Cd$_6$Se$_5$Te in Pm, As$_\text{Se}$ defect (site 3 of 5), 1/10 substitution by DFT-PBEsol (remark: doubtful) -> M$_{tot}$ per cell 0.332 μ_B, largest atomic spin magnetic moment 0.078 μ_B
Zr$_8$C$_3$N$_2$ in C2/m, (110)-oriented surface, t$_{film}$ = 5.6 Å by DFT (LDA) (remark: doubtful: it includes the strain energy of another functional's geometry) -> surface energy per unit area 2.51 J/m^2
wurtzite-derived zinc silicon nitride, Mn$_\text{Zn}$ defect, 1/8 substitution by DFT (LDA) -> computed maximum bandgap in the neighbourhood of the Fermi energy 2.129 eV, computed energy gap between occupied and unoccupied states 2.129 eV
Cu3N in Pm-3m, Sc substituting for Cu, 1 in 24 by DFT-HSE06 (remark: doubtful) -> M$_{tot}$ per cell 0.249 μ_B, largest atomic spin magnetic moment 0.014 μ_B
Al$_3$PtRhRu in Amm2, (010)-oriented surface, t$_{film}$ = 4.2 Å by PET-OMAD-S (machine-learned potential) -> surface energy per unit area 2.11 J/m^2
ZrNb2Mo2 in Cmcm, (001) surface, 4.7 Å film by DFT-r2SCAN -> surface energy per unit area 2.27 J/m^2
Ti4AlC2S in P-6m2, (11-20) surface, 4.7 Å film by DFT-PBEsol -> surface energy per unit area 2.60 J/m^2
Bi$_2$S$_2$Se, I$_\text{Se}$ defect in a sheet, 1/7 substitution by DFT-PBEsol -> substitutional energy 0.67 eV